First-principles data

tetrahedral lithium iron dioxide | r²SCAN+U | vibrational free energy (50 K) 72 meV/atom | vibrational free energy (100 K) 71 meV/atom | vibrational free energy (200 K) 64 meV/atom | vibrational free energy (298 K) 50 meV/atom | vibrational free energy (600 K) -27 meV/atom | vibrational free energy (1000 K) -184 meV/atom
calcite-type ScBO3 (R-3c) | DFT (r2SCAN) | vibrational free energy (50 K) 100 meV/atom | vibrational free energy (100 K) 99 meV/atom | vibrational free energy (200 K) 94 meV/atom | vibrational free energy (298 K) 83 meV/atom | vibrational free energy (600 K) 19 meV/atom | vibrational free energy (1000 K) -116 meV/atom
IrPS (P2_13) | DFT (r2SCAN) | vibrational free energy (50 K) 57 meV/atom | vibrational free energy (100 K) 56 meV/atom | vibrational free energy (200 K) 47 meV/atom | vibrational free energy (298 K) 30 meV/atom | vibrational free energy (600 K) -60 meV/atom | vibrational free energy (1000 K) -236 meV/atom
LiBa2B5O10 (P21/m) | DFT (r2SCAN) | vibrational free energy (50 K) 108 meV/atom | vibrational free energy (100 K) 106 meV/atom | vibrational free energy (200 K) 99 meV/atom | vibrational free energy (298 K) 86 meV/atom | vibrational free energy (600 K) 18 meV/atom | vibrational free energy (1000 K) -120 meV/atom
FeGa2(PO4)3 (C2) | r²SCAN+U | vibrational free energy (50 K) 92 meV/atom | vibrational free energy (100 K) 91 meV/atom | vibrational free energy (200 K) 81 meV/atom | vibrational free energy (298 K) 66 meV/atom | vibrational free energy (600 K) -11 meV/atom | vibrational free energy (1000 K) -164 meV/atom
BaSc2(P2O7)2 (P-1) | DFT (r2SCAN) | vibrational free energy (50 K) 93 meV/atom | vibrational free energy (100 K) 91 meV/atom | vibrational free energy (200 K) 83 meV/atom | vibrational free energy (298 K) 69 meV/atom | vibrational free energy (600 K) -6 meV/atom | vibrational free energy (1000 K) -156 meV/atom
CaSiP2 (P41212) | DFT (r2SCAN) | vibrational free energy (50 K) 48 meV/atom | vibrational free energy (100 K) 46 meV/atom | vibrational free energy (200 K) 33 meV/atom | vibrational free energy (298 K) 12 meV/atom | vibrational free energy (600 K) -94 meV/atom | vibrational free energy (1000 K) -292 meV/atom
Ba3Cu2Zn2As4 (P-3m1) | r²SCAN+rVV10 | vibrational free energy (50 K) 22 meV/atom | vibrational free energy (100 K) 17 meV/atom | vibrational free energy (200 K) -8 meV/atom | vibrational free energy (298 K) -44 meV/atom | vibrational free energy (600 K) -199 meV/atom | vibrational free energy (1000 K) -464 meV/atom
C3A (Ca3Al2O6) (I4/mmm) | DFT (r2SCAN) | vibrational free energy (50 K) 70 meV/atom | vibrational free energy (100 K) 69 meV/atom | vibrational free energy (200 K) 62 meV/atom | vibrational free energy (298 K) 48 meV/atom | vibrational free energy (600 K) -32 meV/atom | vibrational free energy (1000 K) -192 meV/atom
SrPdAs (P63/mmc) | DFT (r2SCAN) | vibrational free energy (50 K) 21 meV/atom | vibrational free energy (100 K) 15 meV/atom | vibrational free energy (200 K) -11 meV/atom | vibrational free energy (298 K) -49 meV/atom | vibrational free energy (600 K) -209 meV/atom | vibrational free energy (1000 K) -482 meV/atom
Ga4V2O9 (P-3c1) | r²SCAN+U | vibrational free energy (50 K) 70 meV/atom | vibrational free energy (100 K) 69 meV/atom | vibrational free energy (200 K) 62 meV/atom | vibrational free energy (298 K) 48 meV/atom | vibrational free energy (600 K) -30 meV/atom | vibrational free energy (1000 K) -188 meV/atom
Ag3TaS4 (Pmn2_1) | DFT (r2SCAN) | vibrational free energy (50 K) 29 meV/atom | vibrational free energy (100 K) 22 meV/atom | vibrational free energy (200 K) -5 meV/atom | vibrational free energy (298 K) -42 meV/atom | vibrational free energy (600 K) -198 meV/atom | vibrational free energy (1000 K) -464 meV/atom
Li2BaMg(PO4)2 (P-3) | DFT (r2SCAN) | vibrational free energy (50 K) 86 meV/atom | vibrational free energy (100 K) 85 meV/atom | vibrational free energy (200 K) 78 meV/atom | vibrational free energy (298 K) 65 meV/atom | vibrational free energy (600 K) -8 meV/atom | vibrational free energy (1000 K) -157 meV/atom
BaMgMnTe3 (Cmcm) | r²SCAN+rVV10 | vibrational free energy (50 K) 19 meV/atom | vibrational free energy (100 K) 12 meV/atom | vibrational free energy (200 K) -17 meV/atom | vibrational free energy (298 K) -57 meV/atom | vibrational free energy (600 K) -225 meV/atom | vibrational free energy (1000 K) -507 meV/atom
AgNi2TeO6 (P1) | r²SCAN+U | vibrational free energy (50 K) 64 meV/atom | vibrational free energy (100 K) 62 meV/atom | vibrational free energy (200 K) 53 meV/atom | vibrational free energy (298 K) 37 meV/atom | vibrational free energy (600 K) -51 meV/atom | vibrational free energy (1000 K) -223 meV/atom
GaCrS3 (Pnma) | DFT (r2SCAN) | vibrational free energy (50 K) 45 meV/atom | vibrational free energy (100 K) 43 meV/atom | vibrational free energy (200 K) 31 meV/atom | vibrational free energy (298 K) 9 meV/atom | vibrational free energy (600 K) -98 meV/atom | vibrational free energy (1000 K) -299 meV/atom
NiTi3S6 (P-31c) | DFT (r2SCAN) | vibrational free energy (50 K) 43 meV/atom | vibrational free energy (100 K) 42 meV/atom | vibrational free energy (200 K) 29 meV/atom | vibrational free energy (298 K) 8 meV/atom | vibrational free energy (600 K) -100 meV/atom | vibrational free energy (1000 K) -302 meV/atom
RbAu(SeO4)2 (C2/m) | DFT (r2SCAN) | vibrational free energy (50 K) 68 meV/atom | vibrational free energy (100 K) 65 meV/atom | vibrational free energy (200 K) 50 meV/atom | vibrational free energy (298 K) 29 meV/atom | vibrational free energy (600 K) -74 meV/atom | vibrational free energy (1000 K) -263 meV/atom
Cu2SnF8 (C2/m) | DFT (r2SCAN) | vibrational free energy (50 K) 51 meV/atom | vibrational free energy (100 K) 48 meV/atom | vibrational free energy (200 K) 35 meV/atom | vibrational free energy (298 K) 13 meV/atom | vibrational free energy (600 K) -94 meV/atom | vibrational free energy (1000 K) -292 meV/atom
Sr2BiVO6 (Cmc2_1) | DFT (r2SCAN) | vibrational free energy (50 K) 59 meV/atom | vibrational free energy (100 K) 56 meV/atom | vibrational free energy (200 K) 43 meV/atom | vibrational free energy (298 K) 21 meV/atom | vibrational free energy (600 K) -82 meV/atom | vibrational free energy (1000 K) -275 meV/atom
Ca4LuO(BO3)3 (Cm) | DFT (r2SCAN) | vibrational free energy (50 K) 87 meV/atom | vibrational free energy (100 K) 85 meV/atom | vibrational free energy (200 K) 77 meV/atom | vibrational free energy (298 K) 62 meV/atom | vibrational free energy (600 K) -17 meV/atom | vibrational free energy (1000 K) -174 meV/atom
Cu2CoSnSe4 (I-42m) | DFT (r2SCAN) | vibrational free energy (50 K) 26 meV/atom | vibrational free energy (100 K) 21 meV/atom | vibrational free energy (200 K) -1 meV/atom | vibrational free energy (298 K) -35 meV/atom | vibrational free energy (600 K) -181 meV/atom | vibrational free energy (1000 K) -435 meV/atom
Cu4P3Se4 (P-1) | DFT (r2SCAN) | vibrational free energy (50 K) 34 meV/atom | vibrational free energy (100 K) 29 meV/atom | vibrational free energy (200 K) 8 meV/atom | vibrational free energy (298 K) -23 meV/atom | vibrational free energy (600 K) -160 meV/atom | vibrational free energy (1000 K) -401 meV/atom
Ca4MnO5 (I4/m) | r²SCAN+U | vibrational free energy (50 K) 53 meV/atom | vibrational free energy (100 K) 52 meV/atom | vibrational free energy (200 K) 43 meV/atom | vibrational free energy (298 K) 25 meV/atom | vibrational free energy (600 K) -68 meV/atom | vibrational free energy (1000 K) -250 meV/atom
Co21Sn2B6 (Fm-3m) | DFT (r2SCAN) | vibrational free energy (50 K) 49 meV/atom | vibrational free energy (100 K) 47 meV/atom | vibrational free energy (200 K) 35 meV/atom | vibrational free energy (298 K) 14 meV/atom | vibrational free energy (600 K) -90 meV/atom | vibrational free energy (1000 K) -285 meV/atom
NiCoRhO4 (P4_122) | r²SCAN+U | vibrational free energy (50 K) 66 meV/atom | vibrational free energy (100 K) 65 meV/atom | vibrational free energy (200 K) 57 meV/atom | vibrational free energy (298 K) 42 meV/atom | vibrational free energy (600 K) -39 meV/atom | vibrational free energy (1000 K) -204 meV/atom
monoclinic ferric niobate (P2/c) | r²SCAN+U | vibrational free energy (50 K) 70 meV/atom | vibrational free energy (100 K) 69 meV/atom | vibrational free energy (200 K) 62 meV/atom | vibrational free energy (298 K) 48 meV/atom | vibrational free energy (600 K) -31 meV/atom | vibrational free energy (1000 K) -191 meV/atom
orthorhombic calcium metastannate | DFT (r2SCAN) | vibrational free energy (50 K) 63 meV/atom | vibrational free energy (100 K) 61 meV/atom | vibrational free energy (200 K) 53 meV/atom | vibrational free energy (298 K) 36 meV/atom | vibrational free energy (600 K) -51 meV/atom | vibrational free energy (1000 K) -222 meV/atom
Cs2Te2 (Pbam) | r²SCAN+rVV10 | vibrational free energy (50 K) 10 meV/atom | vibrational free energy (100 K) -2 meV/atom | vibrational free energy (200 K) -42 meV/atom | vibrational free energy (298 K) -94 meV/atom | vibrational free energy (600 K) -298 meV/atom | vibrational free energy (1000 K) -629 meV/atom
lithium titanyl arsenate (LiTiO(AsO4)) (Pnma) | DFT (r2SCAN) | vibrational free energy (50 K) 76 meV/atom | vibrational free energy (100 K) 75 meV/atom | vibrational free energy (200 K) 67 meV/atom | vibrational free energy (298 K) 52 meV/atom | vibrational free energy (600 K) -27 meV/atom | vibrational free energy (1000 K) -186 meV/atom
delafossite silver gallate (R-3m) | DFT (r2SCAN) | vibrational free energy (50 K) 60 meV/atom | vibrational free energy (100 K) 58 meV/atom | vibrational free energy (200 K) 47 meV/atom | vibrational free energy (298 K) 28 meV/atom | vibrational free energy (600 K) -67 meV/atom | vibrational free energy (1000 K) -248 meV/atom
CsHo2Ag3Te5 (Cmcm) | r²SCAN+rVV10 | vibrational free energy (50 K) 15 meV/atom | vibrational free energy (100 K) 6 meV/atom | vibrational free energy (200 K) -28 meV/atom | vibrational free energy (298 K) -73 meV/atom | vibrational free energy (600 K) -256 meV/atom | vibrational free energy (1000 K) -559 meV/atom